Computed values

Ru2ScSi (Cmcm); DFT (r2SCAN); imaginary part of the interband dielectric function at 3 eV: 17; imaginary part of the interband dielectric function at 5 eV: 10
rock-salt EuO; DFT (r2SCAN); imaginary part of the interband dielectric function at 3 eV: 2.4; imaginary part of the interband dielectric function at 5 eV: 1.8
InAg2Sr2 (C2/m); DFT (r2SCAN); imaginary part of the interband dielectric function at 3 eV: 4.6; imaginary part of the interband dielectric function at 5 eV: 3.5
FeLa3 (P-1); DFT (r2SCAN); imaginary part of the interband dielectric function at 3 eV: 14; imaginary part of the interband dielectric function at 5 eV: 5.0